shorted FeCAP made of (001)-oriented Pca21 Hf₀.₅Zr₀.₅O₂ and (111)-oriented, titanium-terminated TiN electrodes, 8 cation planes thick, ordered alloy, rock-salt TiN strained to fit the film, abrupt single-domain model, polarization counted from cubic fluorite, polarized from bottom to top, with one added O atom between cation planes 7 and 8 from the bottom, one per 79 Å², neutral cell
functional: PBEsol on r²SCAN+rVV10 geometries
remark: not checked against measurements; the added atom left the layer that it was put in; the film became distorted at an interface
uncorrected formation energy of the extra O referenced to O₂ at 0 K: -4.35 eV